Simulation summary

1. InSn2Br5 [Fmmm], Zn substituting for In, 1 in 4: r²SCAN0 (remark: doubtful: the cell's symmetry or starting geometry may have kept it from a lower structure) calculated width of the largest electronic gap close to E_F 2.341 eV, calculated electronic gap between occupied and empty levels 2.341 eV
2. SrHfO3 (strontium hafnate) [#63], substitutional Rb impurity at the Sr site (Rb_Sr) (4-fold site), 1 in 8: r²SCAN+D3(BJ) calculated width of the largest electronic gap close to E_F 4.716 eV, calculated electronic gap between occupied and empty levels 0.000 eV; vs measured: undoped SrHfO3 (cubic perovskite, Pm-3m): band gap = 6.1 eV
3. Mo3WSe2Te6 [#8]: HSE06 calculated width of the largest electronic gap close to E_F 0.946 eV, calculated electronic gap between occupied and empty levels 0.946 eV
4. VAgF6 [#132], neutral F vacancy (Vac_F) (site 2 of 2), 32-atom cell: r²SCAN+D3(BJ) calculated width of the largest electronic gap close to E_F 1.119 eV, calculated electronic gap between occupied and empty levels 0.017 eV
5. Al4Ga4ON7 [#8], close pair: PBEsol calculated width of the largest electronic gap close to E_F 1.784 eV, calculated electronic gap between occupied and empty levels 0.000 eV
6. Al4Ga3N7 [#8]: TASK calculated width of the largest electronic gap close to E_F 4.222 eV, calculated electronic gap between occupied and empty levels 4.222 eV
7. PdCaO3 [#63], substitutional S impurity at the O site (S_O) (5-fold site), 1 in 30: HSE06 calculated width of the largest electronic gap close to E_F 2.377 eV, calculated electronic gap between occupied and empty levels 2.377 eV
8. Al5InP6 [#21], neutral Al vacancy (V_Al) (site 3 of 3), 24-atom cell: LDA (remark: doubtful: the moment doesn't fit the electron count, so bands are partly filled on this k-mesh) calculated width of the largest electronic gap close to E_F 1.023 eV, calculated electronic gap between occupied and empty levels 0.000 eV
9. Sr2FeNbO6 (strontium iron niobate) [#225], substitutional Ni impurity at the Fe site (Ni_Fe), 1 in 4: r²SCAN+rVV10 (remark: not the ground state) calculated width of the largest electronic gap close to E_F 0.462 eV, calculated electronic gap between occupied and empty levels 0.000 eV; vs measured: undoped Sr2FeNbO6 (cubic double perovskite, Fm-3m): band gap = 2.06 eV
10. SiO2 [Im-3m], neutral O vacancy (site 1 of 2), 24-atom cell: DD-r²SCANH calculated width of the largest electronic gap close to E_F 9.969 eV, calculated electronic gap between occupied and empty levels 9.969 eV; vs measured: undoped SiO2 (phase not stated): band gap = 9.0 eV (300 K)
11. Mo3S2SeTe3 [#8]: HSE06 calculated width of the largest electronic gap close to E_F 1.176 eV, calculated electronic gap between occupied and empty levels 1.176 eV
12. Sn2Ge4SeTe5 [#6], substitutional Pb impurity at the Ge site (Pb_Ge) (next to 6 Te), 1 in 8: HISS+SOC calculated width of the largest electronic gap close to E_F 0.292 eV, calculated electronic gap between occupied and empty levels 0.292 eV